DFT results

Formula  Symmetry  System  Functional  Refractive index n at 204 nm from the HSE06 band structure  Birefringence at 204 nm from the HSE06 band structure
Ba3SeO6  R-3  wavelength: 204  DFT-HSE06  2.40  0.058